DFT-HSE06 gives K3Mg2Cl7 in I4/mmm a theoretical Eg of 6.2 eV. Experimentally, BaSnO3 (Pm-3m) has a band gap of 3.1 eV (perovskite). evGW0 predicts that cubic BaSnO3 in Pm-3m, No. 221 has a theoretical Eg of 3.2 eV. DFT-HSE06 gives Sr4ZrTi3O12 in Pmmm a theoretical Eg of 3.6 eV. DFT-HSE06 predicts that scheelite-type YAsO4 has a theoretical Eg of 6.2 eV. DFT-HSE06 gives hexagonal AlS in P63/mmc, No. 194 a theoretical Eg of 2.1 eV. DFT-r2SCAN gives Zr5Sn3C in P63/mcm a theoretical Eg of 0.0 eV. DFT-r2SCAN gives tetragonal NaCuTe2 in P4/nmm, No. 129 a theoretical Eg of 0.0 eV. r²SCAN+rVV10 predicts that tetragonal Mn2Al in I4/mmm, No. 139 (spin polarisation off) has a theoretical Eg of 0.0 eV. G0W0 with spin-orbit coupling predicts that orthorhombic BaZn2O3 in Cmc21, No. 36 has a theoretical Eg of 4.0 eV. r²SCAN+rVV10 predicts that monoclinic InCrCl6 in C2, No. 5 has a theoretical Eg of 2.8 eV. an optimally tuned hybrid with spin-orbit coupling gives tetragonal ordered AlSb0.5P0.5 in I-42d, No. 122 a theoretical Eg of 1.9 eV. DFT-HSE06 predicts that tetragonal ErAgS2 in I41md, No. 109 (remark: 4f levels left out) has a theoretical Eg of 1.9 eV. DFT-HSE06 predicts that triclinic CuTi4V7O28 in P1, No. 1 has a theoretical Eg of 1.9 eV. DFT-HSE06 gives rhombohedral Ba2F5 in R-3m, No. 166 a theoretical Eg of 3.2 eV. DFT-HSE06 predicts that monoclinic Ba2GeTe2Se2 in P21/m, No. 11 has a theoretical Eg of 1.6 eV. DFT-r2SCAN gives triclinic Hf27Zr26NbN54 in P-1, No. 2 a theoretical Eg of 0.0 eV.